Computed values

Calculations on RbAc2US6 (R3, no. 146) with r2SCAN+rVV10 yield a m_e* (DOS) of 8.3 mₑ, an effective conduction band density of states (300 K) of 6e+20 cm^-3, a CB1–CB2 separation within the CBM spin channel of 0.01 eV, an energy offset to the CBM of the other spin channel of 0.48 eV, a DOS effective mass m*_DOS (holes) of 24 mₑ and a 300 K effective density of valence-band states N_V of 3e+21 cm^-3.
With r2SCAN+rVV10, we obtain for TlCuAsCl6 (C2, no. 5) a m_e* (DOS) of 9.8 mₑ, an effective conduction band density of states (300 K) of 7.7e+20 cm^-3, a CB1–CB2 separation within the CBM spin channel of 2.20 eV, a m_h of 1.9 mₑ, a DOS effective mass m*_DOS (holes) of 3.2 mₑ and a 300 K effective density of valence-band states N_V of 1.4e+20 cm^-3.
With r²SCAN, we obtain for Ca3AlAs3 (Pnma, no. 62) a m_e* (DOS) of 0.54 mₑ, an effective conduction band density of states (300 K) of 1e+19 cm^-3, a splitting between the lowest and second-lowest conduction bands of 0.09 eV, a m_h of 0.67 mₑ, a DOS effective mass m*_DOS (holes) of 0.90 mₑ and a 300 K effective density of valence-band states N_V of 2.2e+19 cm^-3.
With r2SCAN+rVV10, we obtain for CsYZnCl6 (P312, no. 149) a m_e* (DOS) of 0.99 mₑ, an effective conduction band density of states (300 K) of 2.5e+19 cm^-3, a splitting between the lowest and second-lowest conduction bands of 0.96 eV, a m_h of 9.0 mₑ, a DOS effective mass m*_DOS (holes) of 13 mₑ and a 300 K effective density of valence-band states N_V of 1.2e+21 cm^-3.
With r²SCAN, we obtain for BaGaF5 (P212121, no. 19) a m_e* (DOS) of 0.58 mₑ, an effective conduction band density of states (300 K) of 1.1e+19 cm^-3, a splitting between the lowest and second-lowest conduction bands of 0.44 eV, a m_h of 18 mₑ, a DOS effective mass m*_DOS (holes) of 21 mₑ and a 300 K effective density of valence-band states N_V of 2.3e+21 cm^-3.
With r2SCAN+rVV10, we obtain for Cs4Pm3BiS8 (R-3m, no. 166) a m_e* (DOS) of 0.92 mₑ, an effective conduction band density of states (300 K) of 2.2e+19 cm^-3, a splitting between the lowest and second-lowest conduction bands of 0.00 eV, a m_h of 1.3 mₑ, a DOS effective mass m*_DOS (holes) of 5.0 mₑ and a 300 K effective density of valence-band states N_V of 2.8e+20 cm^-3.
With r²SCAN, we obtain for SrHfO3 (Imma) a m_e* (DOS) of 0.75 mₑ, an effective conduction band density of states (300 K) of 1.6e+19 cm^-3, a splitting between the lowest and second-lowest conduction bands of 0.18 eV, a m_h of 2.4 mₑ, a DOS effective mass m*_DOS (holes) of 5.1 mₑ and a 300 K effective density of valence-band states N_V of 2.9e+20 cm^-3.
Calculations on La2OTe2 (Ibam, no. 72) with r2SCAN+rVV10 yield a m_e* (DOS) of 0.41 mₑ, an effective conduction band density of states (300 K) of 6.6e+18 cm^-3, a splitting between the lowest and second-lowest conduction bands of 1.37 eV, a m_h of 0.49 mₑ, a DOS effective mass m*_DOS (holes) of 0.65 mₑ and a 300 K effective density of valence-band states N_V of 1.3e+19 cm^-3.
Calculations on C16H15N3O2 (Cc, no. 9) with r2SCAN+rVV10 yield a m_e* (DOS) of 2.1 mₑ, an effective conduction band density of states (300 K) of 7.6e+19 cm^-3, a splitting between the lowest and second-lowest conduction bands of 0.37 eV, a m_h of 19 mₑ, a DOS effective mass m*_DOS (holes) of 8.5 mₑ and a 300 K effective density of valence-band states N_V of 6.2e+20 cm^-3.
With r2SCAN+rVV10, we obtain for Cs2CuBr4 (Pnma) a m_e* (DOS) of 11 mₑ, an effective conduction band density of states (300 K) of 8.6e+20 cm^-3, a CB1–CB2 separation within the CBM spin channel of 0.00 eV, a m_h of 2.0 mₑ, a DOS effective mass m*_DOS (holes) of 3.3 mₑ and a 300 K effective density of valence-band states N_V of 1.5e+20 cm^-3.
With r2SCAN+U, we obtain for K2MnF5·H2O (P21/m) a m_e* (DOS) of 8.7 mₑ, an effective conduction band density of states (300 K) of 6.5e+20 cm^-3, a CB1–CB2 separation within the CBM spin channel of 1.93 eV, a m_h of 3.5 mₑ, a DOS effective mass m*_DOS (holes) of 10 mₑ and a 300 K effective density of valence-band states N_V of 8.3e+20 cm^-3.
With r²SCAN, we obtain for In2TiO5 (Pnma, no. 62) a m_e* (DOS) of 0.32 mₑ, an effective conduction band density of states (300 K) of 4.5e+18 cm^-3, a splitting between the lowest and second-lowest conduction bands of 0.73 eV, a m_h of 5.3 mₑ, a DOS effective mass m*_DOS (holes) of 16 mₑ and a 300 K effective density of valence-band states N_V of 1.6e+21 cm^-3.
Calculations on PbBiO2Br (Cmcm, no. 63) with r²SCAN yield a m_e* (DOS) of 0.36 mₑ, an effective conduction band density of states (300 K) of 5.4e+18 cm^-3, a splitting between the lowest and second-lowest conduction bands of 0.51 eV, a m_h of 1.4 mₑ, a DOS effective mass m*_DOS (holes) of 3.9 mₑ and a 300 K effective density of valence-band states N_V of 1.9e+20 cm^-3.
With r2SCAN+rVV10, we obtain for KBeGaCl4 (P21/m) a m_e* (DOS) of 1.7 mₑ, an effective conduction band density of states (300 K) of 5.7e+19 cm^-3, a splitting between the lowest and second-lowest conduction bands of 0.17 eV, a m_h of 2.2 mₑ, a DOS effective mass m*_DOS (holes) of 5.5 mₑ and a 300 K effective density of valence-band states N_V of 3.3e+20 cm^-3.
Calculations on Ba2MnN3 (Cmce, no. 64) with r²SCAN yield a m_e* (DOS) of 2.3 mₑ, an effective conduction band density of states (300 K) of 8.6e+19 cm^-3, a CB1–CB2 separation within the CBM spin channel of 0.00 eV, a m_h of 1.3 mₑ, a DOS effective mass m*_DOS (holes) of 1.5 mₑ and a 300 K effective density of valence-band states N_V of 4.8e+19 cm^-3.
With r²SCAN, we obtain for SrCa2PN (P4/mmm, no. 123) a m_e* (DOS) of 0.39 mₑ, an effective conduction band density of states (300 K) of 6.2e+18 cm^-3, a splitting between the lowest and second-lowest conduction bands of 0.14 eV, a m_h of 0.36 mₑ, a DOS effective mass m*_DOS (holes) of 0.39 mₑ and a 300 K effective density of valence-band states N_V of 6.2e+18 cm^-3.